GaN, vacancy–F defect pair (V(Ga)–F(i)), total magnetization (μB): 2 for q = 0, 1 for q = -1 by DD-r2SCAN (remark: the same atoms are lower as another defect; the spin is unsure; the carrier changes its orbital on the way; from an extrapolated curve; such barriers missed their lab check, and real ones can be far lower) -> classical capture barrier from the configuration-coordinate curves (electron capture at charge 0) 0.56 eV
beta-Ga2O3, N–H defect pair (N(O)–H(i)), 3-fold Ga-coordinated O site, mean distance 1.91 Å, total magnetic moment 1 μB for q = +3 and 0 μB for q = +2, metastable configuration for q = +2 by HISS (remark: the pair isn't bound at some charges; such barriers missed their lab check, and real ones can be far lower) -> classical capture barrier from the configuration-coordinate curves (electron capture at charge +3) 0.36 eV, Marcus capture barrier (electron capture at charge +3) 0.13 eV
monoclinic HfO2 (P21/c), Si on Hf's site next to a vacancy of O, on the O site with 3 Hf neighbours at a mean 2.08 Å, net spin 0 μB at charge 0 and 1 μB at charge -1 by DD-r2SCAN (remark: one vibration describes it poorly; the carrier changes its orbital on the way; from an extrapolated curve; such barriers missed their lab check, and real ones can be far lower) -> classical capture barrier from the configuration-coordinate curves (electron capture at charge 0) 0.00 eV
bixbyite In2O3 (Ia-3), Zn on In's site next to a vacancy of In, on the In site with 6 O neighbours at a mean 2.18 Å and the In site with 6 O neighbours at a mean 2.19 Å, net spin 2 μB at charge 0 and 1 μB at charge -1 by r2SCAN meta-GGA (remark: the carrier changes its orbital on the way; one vibration describes it poorly; the host also self-traps holes; from an extrapolated curve; such barriers missed their lab check, and real ones can be far lower) -> classical capture barrier from the configuration-coordinate curves (hole capture at charge -1) 0.02 eV
quartz (SiO2) (P3_221, #154), C–Li defect pair (C(O)–Li(i)), total magnetization (μB): 1 for q = 0, 0 for q = -1 by HSE06 hybrid DFT (remark: from an extrapolated curve; such barriers missed their lab check, and real ones can be far lower) -> classical capture barrier from the configuration-coordinate curves (hole capture at charge -1) 2.25 eV
alpha-Al2O3, Ga–H defect pair (Ga(Al)–H(i)), N↑ − N↓ equivalent to 0 μB at q = +1 and 1 μB at q = 0, higher-lying local minimum at q = +1 by r2SCAN meta-GGA (remark: one charge is never the lowest (negative U); the carrier changes its orbital on the way; one vibration describes it poorly; from an extrapolated curve; such barriers missed their lab check, and real ones can be far lower) -> classical capture barrier from the configuration-coordinate curves (electron capture at charge +1) 0.39 eV, Marcus capture barrier (electron capture at charge +1) 0.21 eV
baddeleyite (ZrO2), Mg incorporated on the Zr sublattice, total magnetization (μB): 1 for q = -1, 0 for q = -2 by HISS (remark: one charge is never the lowest (negative U); the host also self-traps holes; from an extrapolated curve; such barriers missed their lab check, and real ones can be far lower) -> classical capture barrier from the configuration-coordinate curves (hole capture at charge -2) 0.00 eV